{"compound": "ZrCd2", "space_group": "#141", "system": "under biaxial strain of -2.25% in the (001) plane", "method": "r2SCAN", "volume [Å³/atom]": 21.0}
{"compound": "Sc2AsSb", "space_group": "Fd-3m", "method": "rMS-RPBEl", "remark": "doubtful: it includes the strain energy of another functional's geometry", "formation energy [eV/atom]": -1.18}
{"compound": "BaReF6", "space_group": "#166", "method": "HSE06", "mean electron effective mass [m_e]": 3.79}
{"compound": "Rb2CuNiCl6", "space_group": "#164", "system": "under biaxial strain of +1% in the (0001) plane", "method": "r2SCAN", "remark": "doubtful", "net magnetic moment [μB/atom]": 0.30}
{"compound": "CuLi8", "space_group": "#139", "method": "BEEF-vdW", "volume [Å³/atom]": 17.4}
{"compound": "HfGeSeTe3", "space_group": "Cmc21", "method": "rev-vdW-DF2", "volume [Å³/atom]": 28.6}
{"compound": "CmS2", "space_group": "#11", "system": "uniaxial strain ε = -1.6% along [001]", "method": "HSE06", "largest spin moment on one atom [μB]": 6.766}
{"compound": "NaLaIn2Cl6", "space_group": "#146", "method": "PBEsol", "remark": "without LO-TO splitting", "highest zone-center phonon frequency [cm-1]": 252}